ZnMg3S4 (space group #215) was studied in r2SCAN, where its Bader volume averaged over Mg sites equals 6.3 Å³, its Bader volume averaged over Zn sites equals 13.6 Å³ and its Bader volume averaged over S sites equals 35.6 Å³. Cu14IrNi (space group #38) was studied in r2SCAN, where its Bader volume averaged over Ni sites equals 11.1 Å³, its Bader volume averaged over Ir sites equals 17.0 Å³ and its Bader volume averaged over Cu sites equals 11.3 Å³. Within r2SCAN+rVV10, C8H17ClF2N3O2P (space group #2) is found to have a Bader volume averaged over C sites of 7.8 Å³, a Bader volume averaged over H sites of 6.3 Å³, a Bader volume averaged over P sites of 3.3 Å³, a Bader volume averaged over O sites of 17.7 Å³, a Bader volume averaged over N sites of 14.3 Å³ and a Bader volume averaged over Cl sites of 31.5 Å³. V2PaCsO8 (space group #164) was studied in r2SCAN, where its Bader volume averaged over Cs sites equals 37.3 Å³, its Bader volume averaged over Pa sites equals 16.0 Å³, its Bader volume averaged over V sites equals 7.9 Å³ and its Bader volume averaged over O sites equals 19.1 Å³. Within r2SCAN, Al2Zn3Ag4 (space group #2) is found to have a Bader volume averaged over Ag sites of 18.6 Å³, a Bader volume averaged over Zn sites of 14.3 Å³ and a Bader volume averaged over Al sites of 11.9 Å³. CsGaBr4 (space group Pnma) was studied in r2SCAN+rVV10, where its Bader volume averaged over Cs sites equals 40.3 Å³, its Bader volume averaged over Ga sites equals 12.5 Å³ and its Bader volume averaged over Br sites equals 41.6 Å³. RuZrB4 (space group #55) was studied in r2SCAN, where its Bader volume averaged over Zr sites equals 11.8 Å³, its Bader volume averaged over Ru sites equals 13.4 Å³ and its Bader volume averaged over B sites equals 8.0 Å³. Sc2DyRb3Te6 (space group #12) was studied in r2SCAN+rVV10, where its Bader volume averaged over Rb sites equals 29.3 Å³, its Bader volume averaged over Dy sites equals 17.9 Å³, its Bader volume averaged over Sc sites equals 12.2 Å³ and its Bader volume averaged over Te sites equals 47.5 Å³. Within r2SCAN, SnFe3Sc2 (space group #194) is found to have a Bader volume averaged over Sc sites of 11.7 Å³, a Bader volume averaged over Fe sites of 17.2 Å³ and a Bader volume averaged over Sn sites of 23.9 Å³. Within r2SCAN+rVV10, BaCr2Se4 (space group Pmmn) is found to have a Bader volume averaged over Ba sites of 29.8 Å³, a Bader volume averaged over Cr sites of 10.7 Å³ and a Bader volume averaged over Se sites of 32.0 Å³. Within r2SCAN, Rb4B9S9 (space group #2) is found to have a Bader volume averaged over Rb sites of 29.8 Å³, a Bader volume averaged over B sites of 5.6 Å³ and a Bader volume averaged over S sites of 34.7 Å³. Within r2SCAN+rVV10, C15H11NO3 (space group #2) is found to have a Bader volume averaged over C sites of 9.6 Å³, a Bader volume averaged over H sites of 5.7 Å³, a Bader volume averaged over O sites of 17.0 Å³ and a Bader volume averaged over N sites of 10.9 Å³. CsTe2Se (space group #2) was studied in r2SCAN+rVV10, where its Bader volume averaged over Cs sites equals 40.1 Å³, its Bader volume averaged over Te sites equals 41.2 Å³ and its Bader volume averaged over Se sites equals 37.4 Å³. MgLa3P2N6 (space group #164) was studied in r2SCAN, where its Bader volume averaged over La sites equals 19.4 Å³, its Bader volume averaged over Mg sites equals 4.5 Å³, its Bader volume averaged over P sites equals 11.8 Å³ and its Bader volume averaged over N sites equals 14.5 Å³. Within r2SCAN, IrNbTa6 (space group #65) is found to have a Bader volume averaged over Ta sites of 16.6 Å³, a Bader volume averaged over Nb sites of 16.0 Å³ and a Bader volume averaged over Ir sites of 23.0 Å³. Pu2Cl8F (space group P-1) was studied in r2SCAN+rVV10, where its Bader volume averaged over Pu sites equals 17.6 Å³, its Bader volume averaged over Cl sites equals 28.3 Å³ and its Bader volume averaged over F sites equals 13.6 Å³.